Computed values

diamond cubic Si (Fd-3m), Be on Si's site, charge -1, spin 1/2, about Cs symmetry by hybrid DFT (HSE06) (remark: probably depends on the cell's size) -> N↑ − N↓ summed over all Be atoms 0.12 electrons, N↑ − N↓ summed over all Si atoms 0.88 electrons
a-Ga-Zn-O (cation ratio Ga:Zn = 2:1), Zn atom (bonded to 5 O; to 4 O without the defect; 3.95 Å from the defect) at an O vacancy (charge 0; the missing O was bonded to 2 Ga and 2 Zn; nearest metals Ga at 1.6 Å, Ga at 1.8 Å, Zn at 2.5 Å, Zn at 2.6 Å and Zn at 2.8 Å) by LAK on r2SCAN geometries (remark: such values missed their lab check; a learned potential made the glass; the sign means little, as η is near 1) -> C_Q (e²qQ/h) of ⁶⁷Zn 20.4 MHz
regular O atom near the a-SiO2/a-InGaZnO4 interface (model 2), 2.9 Å into the amorphous SiO2 from interface 1, total charge +1, reaction: O-H → H on another O, sought towards the channel's middle by HISS (remark: one path at one site in one model; only one step of a longer route, starting from an intermediate; not checked against measurements) -> activation barrier in the forward direction 0.84 eV, back-reaction barrier, E_b,rev 2.09 eV, ΔE_rxn -1.24 eV
one Hf atom on suspended single-layer 1T-TiS2 with a closest-spaced pair of V_S, one per face by HSE06+rVV10 on r2SCAN+rVV10 geometries (remark: not checked against measurements; the empty opening is metastable; a trap on the path costs more to leave) -> barrier to cross the sheet from its landing position 0.23 eV
reaction SiHCl3* → SiHCl2* + Cl* on Si-terminated NiSi2(111) precovered with 1.7 PF3 per nm², 1.15 nm² of surface per periodic cell by harmonic transition-state theory on RPBE//rev-vdW-DF2 (remark: DFT didn't follow the whole path) -> log10 of the reactive sticking coefficient at 300 °C, neglecting site blocking by the layer -12.4
hexagonal La2O3(0001) with no adsorbates, etch step CHF3(g) → CHF2 (on 1 La and 1 O) + F (on 3 La), with the surface's La-O formed (CHF3 breaking its C-F bond), computational cell spanning 1.20 nm² in the surface plane by r2SCAN+rVV10 -> out-of-plane dipole change per cell with the reaction products still adsorbed (relative to the surface before reaction, positive outwards) -0.17 e Å
cubic copper(I) oxide (Cu2O) (Pn-3m), H_i defect, charge 0, D2d symmetry, local vibrational mode: the 2nd highest of 2 found about its light atoms, 2-fold degenerate by DFT (r2SCAN) (remark: may lie within the host's longitudinal optical band) -> mode kinetic energy fraction on the defect H 0.45, mode kinetic energy fraction on the larger contributor of 2 nearby O atoms 0.15, normalised kinetic energy distribution (KED) weight of the O atom contributing less to the mode out of 2 nearby 0.12
TaCl5 adsorbed on the Al-terminated (110) face of Al3Ta after preadsorption of 3.6 CH3CH(CH2)CH3 species per nm², 1.4 nm² of surface per periodic cell by RPBE//rev-vdW-DF2 (remark: the same calculation in rev-vdW-DF2 missed its lab check on clean surfaces; the layer rearranges into a higher form than its reference, and a lower one may exist) -> energy of adsorption (negative = exothermic) 2.70 eV, weakening of adsorption relative to the clean surface (positive if weaker) 3.62 eV
solution-phase reaction SiF2(CH3)(OSiH3) + H2O → SiF2(OH)(CH3) + SiH3(OH) (solvent: water), in pure water, 1 M undissociated molecules, continuum solvation only by r2SCAN-D4/SMD//B3LYP-D4 (remark: checked against only a few measurements) -> free energy of reaction ΔG_r (T = 25 °C) 3.5 kJ mol⁻¹
B-doped anatase TiO2 (3 B substituting for Ti and 1 interstitial B per 16 formula units), lowest-energy configuration found, zero stress, space group P1, axes of the ideal anatase cell with a ≤ b by DFT-LDA (remark: not checked against measurements; includes local shifts around the defects) -> mean Ti polar displacement along the a axis 0.013 Å, average Ti polar off-centering along b 0.035 Å, mean polar displacement Δ_Ti along c 0.003 Å, polarization estimated from nominal ionic charges 12.3 μC/cm2
a free-standing (010) film of 6 cation layers cut from brookite (Pbca) TiO2, indexed on a 9.2 × 5.4 × 5.1 Å cell, with 5 H2O taken up on each face per 47 Å² cell by PBEsol on r2SCAN+rVV10 geometries (remark: not checked against measurements; some molecules are loosely bound and turn easily; sensitive to the arrangement of H) -> absolute difference in E_vac between the top and bottom surfaces 0.00 eV
Si–H bond-breaking reaction of silicon with HF in aqueous media (cluster model: Si(SiH3)3–H), no further explicit waters, etchant at 1 mol/L, direct path with no adduct by LC-ωPBE-D3(BJ)/SMD//B3LYP-D4 (remark: this method missed its lab check) -> Gibbs free energy of activation ΔG‡ at 25 °C for the greatest climb from the reactants or any previously reached minimum 179.1 kJ mol⁻¹, log10(k_Eyring/s⁻¹) per bond at 25 °C with 1 mol/L etchant -18.6
amorphous 2:3:1 indium-gallium-zinc oxide, In atom (neighbours O at 2.03, 2.07, 2.09, 2.16 and 2.49 Å; nearest metal Zn at 3.09 Å; 4.51 Å from the defect) at an O vacancy holding one H (charge 0; as H on metal; the missing O was bonded to 2 In and 2 Ga; nearest metals Ga at 2.0 Å, In at 2.1 Å, Ga at 2.2 Å, In at 2.2 Å and Zn at 3.4 Å) by LAK on r2SCAN geometries (remark: a learned potential made the glass; it may ionize in a larger cell; this form is never the stable one in HSE06) -> spin-up minus spin-down s-electron count in the atomic PAW sphere 0.008 electrons, spin-up minus spin-down p occupancy of the atom's PAW sphere 0.004 electrons, d-projected spin population within the atomic PAW sphere 0.000 electrons
wurtzite gallium(III) nitride (P6_3mc), Ca_Ga–Cd_Ga center, charge -1, spin 1/2, about Cs symmetry, nucleus: Ga with 4 N at 1.90 to 1.96 Å, 3.55 Å from the atom with the most spin, mean of 2 alike by PBEsol on HSE06 geometries -> ⁶⁹Ga nuclear quadrupole coupling eQV_zz/h -11.3 MHz, net spin within the atom's Voronoi cell -0.001 electrons
CoSi2 (Fm-3m), Sc on Si's site by DFT (r2SCAN) (remark: not checked against measurements) -> Sc impurity formation energy, referenced to bulk Sc and bulk Si 0.67 eV
Pd at an Ru site in a-Ru50Zr50, avg. over sites by DFT (r2SCAN) (remark: this method missed its lab check; a learned potential made the glass; sites were chosen for an easy hop of the host's atom) -> ΔQ relative to Ru self-diffusion (ΔE_m − E_b, vacancy mechanism, E_b > 0 for attraction) -0.17 eV